First-principles data

Calculations on hexagonal TaC in P63/mmc with PBEsol yield a total magnetic moment per atom of 0.00 Bohr magnetons per atom. With r²SCAN+U, we obtain for orthorhombic Fe2BiLaO6 in Imm2 a total magnetic moment per atom of 0.00 Bohr magnetons per atom.